First-principles data

Crystal & Case & Functional & Remark & Closest S–W contact distance to the surface [Å] & Longest S–W bond length to the surface [Å] & Height h above the top non-H atom of the adsorbate-free slab [Å] \\
\hline
bare W(110) & S atom (bonded to 4 W of the surface) of reacted H2S (split into S (on W) and 2 × H (on W)), coverage 0.88 per nm² & r2SCAN+rVV10 & other products may be lower & 2.40 & 2.95 & 1.7 \\